Simulation summary

Within DFT (PBEsol), FeNiB (space group Ima2) is found to have a volume of 8.6 Å³ per atom.
Within WC, the (110) surface of CoCuAl (space group I4mm) (6.0 Å film) is found to have a magnetic moment of 0.30 μB per atom.
Within DFT (PBEsol), a neutral silicon monovacancy (V(Si)) (next to 2 Ge and 2 Si) in Si3CGe2 (space group I-4m2) (30-atom host supercell) is found to have a density of states within about 0.4 eV of the Fermi level of 0.061 states/eV per atom.
Within HSE06@PBE, rock-salt AgCl (space group Fm-3m) is found to have a calculated band gap of 2.34 eV. Experimentally, AgCl (Fm-3m) has a band gap of 3.2 eV (indirect).
Within DFT (PBEsol), S substituting for P in In3NPAs (space group P3m1) (1 in 4) is found to have a substitution energy of -0.78 eV.
The (11-20) surface of Cd2PCl (space group P3m1) (8.6 Å film) was studied in HSE06 hybrid DFT, where its ionization energy equals 5.73 eV.
the (010) HfTiC surface (space group Cmmm) (film thickness 7.6 Å) was studied in r2SCAN meta-GGA, where its work function equals 3.50 eV.
An isolated sheet of Ga2TeSe (space group R3m) (number of layers: 1) was studied in DFT (PBE) (remark: doubtful: it includes the strain energy of another functional's geometry), where its formation energy equals -0.45 eV per atom.